Calculated properties

BaSrIr2O6 (P3m1) was studied in DFT-LDA (remark: doubtful: it includes the strain energy of another functional's geometry), where its energy of mixing from BaIrO3 and SrIrO3 in the P63mc structure equals 6.043 meV/atom.